amorphous-phase InGaZnO₄, In atom (bonded to 6 O; 3.79 Å from the defect) at interstitial H (charge -1; as a hydroxyl; nearest metals Zn at 2.4 Å, Ga at 2.4 Å, Zn at 2.7 Å, In at 3.1 Å and In at 3.3 Å) by LAK on r2SCAN geometries (remark: such values missed their lab check, which had only other elements; a learned potential made the glass; metals trap two of the electrons, and in HSE06 such forms are almost never as stable as charge +1; includes a lasting rearrangement of the glass; the sign means little, as η is near 1) -> ¹¹⁵In NMR quadrupolar coupling parameter C_Q -142 MHz
amorphous In-Ga-Zn-O (In:Ga:Zn = 2:1:1), In atom (bonded to 5 O; 3.38 Å from the defect) at interstitial H (charge -1; as a hydroxyl; nearest metals In at 2.4 Å, In at 2.6 Å, Zn at 2.6 Å, In at 2.6 Å and In at 3.3 Å) by DFT (r2SCAN) (remark: such values missed their lab check, which had only other elements; a learned potential made the glass; it may ionize in a larger cell; metals trap two of the electrons, and in HSE06 such forms are almost never as stable as charge +1) -> ¹¹⁵In NMR quadrupolar coupling parameter C_Q 198 MHz, EFG tensor asymmetry 0.13
amorphous In-Ga-Zn oxide (In:Ga:Zn = 10:1:1), In atom (bonded to 5 O at 2.06 to 2.18 Å), defect-free, quenched sample 1 by LAK on r2SCAN geometries (remark: such values missed their lab check, which had only other elements; a learned potential made the glass) -> ¹¹⁵In NMR quadrupolar coupling parameter C_Q 203 MHz
amorphous-phase In₂O₃, In atom (bonded to 5 O; 2.90 Å from the defect) at interstitial H (charge +1; as a hydroxyl; nearest metals In at 2.7 Å, In at 2.7 Å, In at 2.7 Å, In at 2.8 Å and In at 2.9 Å) by DFT (r2SCAN) (remark: such values missed their lab check, which had only other elements; a learned potential made the glass) -> ¹¹⁵In NMR quadrupolar coupling parameter C_Q -88 MHz, EFG tensor asymmetry 0.32
amorphous In-Zn-O with In:Zn = 5:1, In atom (bonded to 6 O; 3.77 Å from the defect) at an O vacancy (charge +2; the missing O was bonded to 4 In; nearest metals In at 2.3 Å, In at 2.5 Å, In at 2.6 Å, In at 2.7 Å and Zn at 3.2 Å) by HSE06 on r2SCAN geometries (remark: such values missed their lab check, which had only other elements; a learned potential made the glass; the sign means little, as η is near 1) -> ¹¹⁵In NMR quadrupolar coupling parameter C_Q 179 MHz
amorphous In-Ga oxide (In:Ga = 3:1), In atom (bonded to 4 O and 1 H; to 5 O without the defect; 1.86 Å from the defect) at interstitial H (charge -1; as H on metal; nearest metals In at 1.8 Å, In at 1.9 Å, Ga at 3.1 Å, In at 3.2 Å and In at 3.4 Å) by HSE06 on r2SCAN geometries (remark: such values missed their lab check, which had only other elements; a learned potential made the glass; usually not the lowest form at this charge; includes a lasting rearrangement of the glass) -> ¹¹⁵In NMR quadrupolar coupling parameter C_Q -160 MHz
amorphous In-Ga-Zn-O (In:Ga:Zn = 4:2:3), In atom (bonded to 6 O; 3.86 Å from the defect) at an O vacancy holding two H (charge +2; as one H on metal and a hydroxyl; the missing O was bonded to 2 In and 2 Ga; nearest metals Ga at 1.8 Å, Ga at 2.2 Å, In at 2.4 Å, In at 2.5 Å and Zn at 3.5 Å) by HSE06 on r2SCAN geometries (remark: such values missed their lab check, which had only other elements; a learned potential made the glass) -> ¹¹⁵In NMR quadrupolar coupling parameter C_Q -250 MHz
amorphous In-Ga-Zn-O (In:Ga:Zn = 3:1:2), In atom (bonded to 6 O; 3.69 Å from the defect) at interstitial H (charge -1; as H on metal; nearest metals Zn at 1.8 Å, In at 1.9 Å, In at 2.8 Å, Zn at 3.1 Å and Ga at 3.3 Å) by HSE06 on r2SCAN geometries (remark: such values missed their lab check, which had only other elements; a learned potential made the glass; usually not the lowest form at this charge) -> ¹¹⁵In NMR quadrupolar coupling parameter C_Q 102 MHz
amorphous In-Zn-O with In:Zn = 1:1, In atom (bonded to 5 O and 1 H; to 6 O without the defect; 2.03 Å from the defect) at an O vacancy holding one H (charge -1; as H on metal; the missing O was bonded to 2 In and 1 Zn; nearest metals In at 1.9 Å, Zn at 2.1 Å, In at 2.2 Å, In at 3.2 Å and Zn at 3.6 Å) by LAK on r2SCAN geometries (remark: such values missed their lab check, which had only other elements; a learned potential made the glass; the structure isn't a minimum in HSE06; it may ionize in a larger cell; metals trap two of the electrons, and in HSE06 such forms are almost never as stable as charge +1) -> ¹¹⁵In NMR quadrupolar coupling parameter C_Q 152 MHz
amorphous In-Ga-Zn-O (In:Ga:Zn = 4:1:1), In atom (with a share of the trapped electrons; neighbours O at 2.07, 2.10 and 2.19 Å; nearest metal In at 2.98 Å; 1.69 Å from the defect) at an O vacancy (charge 0; the missing O was bonded to 4 In; nearest metals In at 1.7 Å, In at 1.9 Å, In at 2.4 Å, In at 2.7 Å and In at 3.5 Å) by LAK on r2SCAN geometries (remark: such values missed their lab check, which had only other elements; a learned potential made the glass; the sign means little, as η is near 1) -> ¹¹⁵In NMR quadrupolar coupling parameter C_Q -217 MHz, EFG tensor asymmetry 0.93